Simulation summary

crystal & space group & case & theory & result & lab value \\
\hline
calcite-type nickel carbonate & - & - & r2SCAN & formation energy per atom -1.41 eV/atom & formation enthalpy = -694.5 kJ/mol, or -1.44 eV/atom (298.15 K) \\
AlMnHf & Amm2 & - & r2SCAN & cell volume per atom 16.6 Å^3/atom & - \\
BaTc2Bi2 & I4/mmm & - & r2SCAN+rVV10 & computed E$_{g}$ 0.00 eV & - \\
CsBa2Ta3O10 & Amm2 & - & r2SCAN & net magnetization 0.00 Bohr magnetons per atom & - \\
CoFeMn & Pnma & - & PBE & net magnetization 2.19 Bohr magnetons per atom & - \\
MgPSe$_{3}$ & R$\bar{3}$ & - & PBE & net magnetization 0.00 Bohr magnetons per atom & - \\
PbPdLi$_{2}$ & F$\bar{4}$3m & - & PBE & net magnetization 0.00 Bohr magnetons per atom & - \\
BaNi$_{2}$P$_{2}$O$_{8}$ & R$\bar{3}$ & transition: Néel & r2SCAN fit to orders, Monte Carlo & Néel temperature T$_{N}$ from a fit to the energies of magnetic orderings 15 K & Néel temperature = 23.5 K (single crystal, elastic neutron scattering) \\